{"formula": "electron-impact dissociative attachment of SiCl3(SH) gas forming SiCl2(SH) and Cl⁻", "xc": "ωB97M-V//ωB97X-D3(BJ)", "remark": "not checked against measurements", "thermodynamic threshold (T = 0 K) [eV]": 1.11}
{"formula": "gas-phase reaction CH2CHCHCCCH2 → CH2CCCHCCH + H2", "xc": "optB88-vdW//PBE0-D3(BJ)", "remark": "not checked against measurements", "molar reaction enthalpy at 298 K [kJ/mol]": 179.6}
{"formula": "methylated amorphous SiO2 with 2.8 Si-CH3/nm² and 1.4 OH/nm² (model of SiOCH)", "case": "reaction O-H* + WF6 → O-WF5* + HF, surface cell area 1.45 nm²", "xc": "r2SCAN+rVV10", "remark": "one patch of a glass that a learned potential made; the slab may have a lower form", "Bader partial charge on the reacting O atom in the transition-state structure [e]": -1.41, "Bader partial charge on the reacting H atom in the transition-state structure [e]": 0.71, "Bader partial charge on the reacting W atom in the transition-state structure [e]": 3.44, "Bader partial charge on the reacting F atom in the transition-state structure [e]": -0.70}
{"formula": "one Co atom adsorbed on 2% biaxially tensile-strained free-standing pristine graphene", "case": "where the atom settles on the sheet", "xc": "r2SCAN+rVV10", "remark": "this method missed its lab check", "distance from the sheet's mid-plane [Å]": 1.72}
{"formula": "aqueous reaction of HF with Si(NHSiH3)2(NH2)–NHSiH3 (a molecular model of silicon nitride) to cleave the Si–N linkage", "case": "3 additional explicit water molecules, 1 M etchant, associative pathway, not the lowest path found", "xc": "ωB97M-V/C-PCM//B3LYP-D4", "remark": "this method missed its lab check; ωB97M-V's Si-N barriers are far below those from measured etch rates", "largest free energy barrier at 25 °C measured from the reactants or any preceding minimum [kJ/mol]": 71.5}
{"formula": "Cl-terminated Si(100)-(2×1) (one Cl per dimer atom)", "case": "etch step (*Si)2(*SiCl)SiCl → the surface without it + SiCl2(g) (SiCl2 leaving, with its neighbour's Cl; biaxially strained by -2%), cell area 1.14 nm²", "xc": "HSE06-D3(BJ)//r2SCAN+rVV10", "remark": "r2SCAN+rVV10 missed its lab check on barriers; for the first to leave a perfect terrace; the product is barely a minimum", "reverse activation energy relative to the adsorbed products [eV]": -0.01}
{"formula": "cyclo-C(CHCH3)CHCHCHCH adsorption structure on Rh(111)", "xc": "rev-vdW-DF2", "remark": "this method missed its lab check", "E_ads (negative if bound) [eV]": -3.64, "formation energy relative to CH4(g) and H2(g) [eV]": 4.64}
{"formula": "Sr–I pair (neutral atoms, isolated)", "case": "lowest-energy electronic solution found, classical scattering integral over the repulsive part of the pair potential, energy as ECM", "xc": "scalar-relativistic ωB97M-V", "remark": "not checked against measurements", "momentum-transport cross section for collisions at 100 eV [Å²]": 5.99, "momentum-transport cross section for collisions at 300 eV [Å²]": 3.56, "momentum-transport cross section for collisions at 1000 eV [Å²]": 1.89, "momentum-transport cross section for collisions at 3000 eV [Å²]": 0.999}
{"formula": "yttrium-doped tetragonal Hf0.5Zr0.5O2 (space group P42/nmc) with Y on 12.5% of its cation sites and compensating vacancies on 3.12% of its O sites", "case": "0% biaxial strain relative to the polar phase's (001) plane, lowest-energy orientation for this phase, one Hf14Zr14Y4O62 SQS cell", "xc": "r²SCAN", "remark": "not checked against measurements; the tetragonal cell is distorted, and is tetragonal only on average", "calculated electronic band gap (counting any defect levels) [eV]": 4.46}
{"formula": "SiBr2(CH3)2* on W(110)", "xc": "detailed balance with unit sticking on r2SCAN+rVV10//rev-vdW-DF2", "remark": "the same calculation in rev-vdW-DF2 missed its lab check on binding energies", "log10(kd/s⁻¹) for desorption at 200 °C": 6.1, "log10(kd/s⁻¹) for desorption at 300 °C": 7.8, "log10(kd/s⁻¹) for desorption at 400 °C": 9.0}
{"formula": "amorphous Ga-Zn oxide (Ga:Zn = 1:1)", "case": "O atom (neighbours Ga at 1.84 Å (which has 4 O), Zn at 1.86 Å (3 O), Zn at 1.87 Å (4 O); 2.8 Å from the defect) at interstitial H (charge 0; as H on metal; nearest metals Zn at 1.8 Å, Zn at 1.9 Å, Zn at 3.0 Å, Ga at 3.2 Å and Zn at 3.3 Å)", "xc": "r²SCAN", "remark": "a learned potential made the glass; the structure isn't a minimum in HSE06; this form is never the stable one in HSE06", "atomic s spin population ρs in the PAW sphere [electrons]": 0.002, "on-site p spin magnetisation within the PAW radius [electrons]": 0.085}
{"formula": "Cu", "sg": "Fm-3m", "case": "Mo-H pair (Mo on Cu's site and interstitial H), 108-site supercell, 4.04 Å apart, sharing 1 host neighbour, H beside 6 Cu", "xc": "PBEsol on rescaled r2SCAN geometries", "remark": "not checked against measurements", "binding energy of the complex (positive if association is favoured) [eV]": 0.044}
{"formula": "Si28B6P4O75 model of BPSG with three B and two P for every 14 Si", "case": "reaction Si-O + H2 → Si-H + H-O of one molecule with one Si-O bond, at a typical Si–O–Si linkage of 143°, breaking bond 1.62 Å, target Si bonded to 4 O, leaving O to 2 Si", "xc": "PBE0-D3(BJ) on r2SCAN+rVV10 geometries", "remark": "barely checked against measurements; the glass is a bond-switching model; probably about 0.2 eV too low, to judge by coupled cluster on molecules; a higher saddle may lie on the way", "TS energy (relative to the isolated molecule and bare glass) [eV]": 2.64, "E_act with respect to the molecule's most favorable state next to the bond [eV]": 2.65}
{"formula": "non-crystalline Ga-Zn oxide of metal composition Ga:Zn = 1:5", "case": "O atom (neighbours Zn at 1.92 Å (which has 3 O), Zn at 1.94 Å (4 O), Zn at 1.97 Å (4 O), Zn at 2.04 Å (5 O); 2.49 Å from the defect) at interstitial H (charge 0; as H on metal; nearest metals Zn at 1.8 Å, Zn at 1.8 Å, Zn at 2.6 Å, Zn at 2.7 Å and Zn at 3.1 Å)", "xc": "LAK on r2SCAN geometries", "remark": "a learned potential made the glass; the structure isn't a minimum in HSE06; this form is never the stable one in HSE06", "atomic s spin population ρs in the PAW sphere [electrons]": 0.003, "on-site p spin magnetisation within the PAW radius [electrons]": 0.138}
{"formula": "splitting of CHCCH* into CHC* + CH* on the mixed nitrogen/titanium-terminated TiN(100) surface", "xc": "optB88-vdW//rev-vdW-DF2", "remark": "the same calculation in rev-vdW-DF2 missed its lab check", "forward barrier Ea,fwd, referenced to the adsorbed reactant [eV]": 2.13}
{"formula": "Mo(110) at a terrace loading of 5.4 Cl/nm²", "case": "etch step *MoOCl3 + *Cl → MoOCl4(g) (the Mo is an adatom, and takes Cl from the terrace), 1.12 nm² supercell", "xc": "r2SCAN+rVV10", "remark": "the saddle may be that of another motion", "interatomic Mo-Cl distance in the activated complex (bond made by the reaction) [Å]": 2.81, "length of the shortest of 3 scissile Mo-Cl bonds in the transition-state geometry [Å]": 2.43, "length of the longest of 3 scissile Mo-Cl bonds in the transition-state geometry [Å]": 4.42, "lower bound for the TS imaginary mode (magnitude) [cm^-1]": 22}